Computed values

1. InGaAsSb in Pmm2, -4.5% uniaxial strain along [100]: SG4 softest optical mode frequency at q = 0 (negative if unstable) 23.15 cm-1
2. Mg6TiO8 in #225, under uniaxial strain of +1.5% in the [001] direction, other dimensions fixed: rigid-ion Morse (force field) softest optical mode frequency at q = 0 (negative if unstable) 148.2 cm-1
3. AgZnVO4 in I-4: DFT-LDA softest optical mode frequency at q = 0 (negative if unstable) 67.20 cm-1
4. Be2CdZnTe4 in #156: r²SCAN softest optical mode frequency at q = 0 (negative if unstable) 29.38 cm-1